Simulation summary

Crystal, Symmetry, Case, Functional, Remark, Result
bare (001) surface of monoclinic HfO2, -, "etch step COF2(g) → COF (on 1 Hf and 1 O) + F (on 2 Hf) (COF2 breaking its C-F bond), in-plane supercell area: 1.06 nm2", RPBE//r2SCAN+rVV10, "not checked against measurements; the surface is metastable, as it has a lower form", adsorption energy before reaction (negative if bound) -0.01 eV; reaction energy (from the separated reactants to the product) -2.20 eV
polar orthorhombic ZrO2, -, "Au interstitial defect (Au_i), growth conditions chosen to minimise the dopant's formation energy, Au chemical potential 0 eV referenced to the element", r2SCAN with HSE06 band edges, a lower state may be missing; not checked against measurements, formation energy with Fermi level at valence band top (charge +3) 0.52 eV; formation energy with Fermi level at valence band top (charge +2) 2.26 eV; formation energy with Fermi level at valence band top (charge +1) 3.99 eV; formation energy with Fermi level at valence band top (charge 0) 7.51 eV; formation energy with Fermi level in mid gap 6.74 eV
"intermediate in the aqueous oxidation of the Si-Si bond of SiH2-Si on an edge of a ten-atom cage cut from silicon and capped with H, as on a (100) face (a cluster model of silicon) by HO2⁻", -, "3 further explicit waters, etchant at 1 mol/L, multistep oxidation; at this point: adduct", B3LYP-D4/C-PCM, -, Si-Si distance (bond to the leaving group) 2.366 Å; Si-O distance (new bond) 1.859 Å; angle between the new bond and the bond to the leaving group 86 degrees
Ge(111):H (1 H per top Ge), -, "etch step (*Ge)GeI3 → *GeI + GeI2(g) (GeI2 leaving), lateral cell size: 1.25 nm²", HSE06-D3(BJ)//r2SCAN+rVV10, r2SCAN+rVV10 missed its lab check on barriers, "activation barrier 1.00 eV; reverse barrier (from the adsorbed products) 0.64 eV; overall barrier (largest rise from any state to a later one, desorption included) 1.27 eV"
bare Co(0001), -, "HfCl4 adsorbed on a full inhibitor layer of butanal (bound by butanal → C4H7O* + ½ H2; 6.1 per nm²), less one molecule per cell,, 1.47 nm² cell", r2SCAN+rVV10, the reference layer relaxed to a lower form, shortest distance from the molecule's Hf to an inhibitor's H 3.21 Å; height of the precursor's Hf above the undisturbed layer's top heavy atom 3.0 Å; net Bader charge of the adsorbed molecule 0.00 e
amorphous Ga-Zn mixed oxide with a molar Ga-to-Zn ratio of 1:5, -, "Zn atom (neighbours O at 1.99, 2.06, 2.13 and 2.19 Å; H at 1.79 Å; nearest metal Zn at 2.86 Å; 1.79 Å from the defect) at interstitial H (charge 0; as H on metal; nearest metals Zn at 1.7 Å, Zn at 1.8 Å, Zn at 2.4 Å, Zn at 2.7 Å and Zn at 3.4 Å)", LAK on r2SCAN geometries, a learned potential made the glass; the structure isn't a minimum in HSE06; this form is never the stable one in HSE06, net s spin on the atom (in its PAW sphere) -0.001 electrons; net p spin on the atom (in its PAW sphere) 0.004 electrons; net d spin on the atom (in its PAW sphere) 0.035 electrons
reaction CH3N(CH2)CH2C(CH2)O* + O* → CH2N(CH2)CH2C(CH2)O* + OH* on the Cu(111) surface, -, -, optB88-vdW//rev-vdW-DF2, not checked against measurements, reaction energy (each species adsorbed separately) 0.06 eV
β-Si3N4, -, "Sb replacing Si (Sb_Si), μ_tot(q = +1) = 0 μB, μ_tot(q = 0) = 1 μB", HISS, one charge is never the lowest (negative U), mass-weighted displacement ΔQ between the charge states (+1/0) 2.50 amu^½ Å; largest displacement of an atom between the charge states (+1/0) 0.22 Å
"SiH2Cl2(ads) → SiHCl2(ads) + H(ads) on C54 TiSi2(111) (Si termination, N(CH3)2 precoverage 3.7 nm⁻²)", -, periodic surface cell of 1.36 square nanometres, rev-vdW-DF2, "this method missed its lab check on clean surfaces' barriers; an adsorbed state may be short-lived; it may split as it lands; the layer rearranges into a higher form than its reference, and a lower one may exist", activation barrier from the adsorbed reactant 0.37 eV
4H-SiC, "P6_3mc, hexagonal", "H–O defect pair (H_i–O_i), 4H polytype, charge -1, Cs symmetry, local vibrational mode: the 3rd highest of 4", r2SCAN, the structure may be metastable in r2SCAN, isotope shift of the harmonic wavenumber (D in place of the defect's H) -345.6 cm-1; harmonic H/D wavenumber ratio (D in place of the defect's H) 1.344
wurtzite GaN, P63mc, "interstitial O, net spin 1 μB at charge +1 and 0 μB at charge 0", HSE06, the same atoms are lower as another defect; such values missed their lab check, "relaxation energy (charge +1, from the geometry of charge 0) 1.27 eV; Huang Rhys factor (charge +1, from the geometry of charge 0) 41; effective phonon energy (charge +1, along the +1/0 configuration coordinate) 29 meV; relaxation energy (charge 0, from the geometry of charge +1) 0.95 eV; Huang Rhys factor (charge 0, from the geometry of charge +1) 25; effective phonon energy (charge 0, along the +1/0 configuration coordinate) 35 meV"
decomposition of adsorbed SiH2I2 to adsorbed SiHI2 and adsorbed H on silicon-terminated tetragonal MoSi2(112) with 16.9 extra silicon atoms preadsorbed per square nanometer, -, periodic surface cell of 1.24 square nanometres, harmonic transition-state theory on RPBE//rev-vdW-DF2, "the surface itself rearranges; the layer rearranges into a lower form than its reference; the layer has a lower arrangement that the search missed; counts from the reactant's rearranged layer; a lower path, on which other bonds change too, may exist; the reactant is unbound in this method, so this means little", log10 of the forward rate constant in s⁻¹ (200 °C) 9.0; log10 of the forward rate constant in s⁻¹ (300 °C) 9.6; log10 of the forward rate constant in s⁻¹ (400 °C) 10.1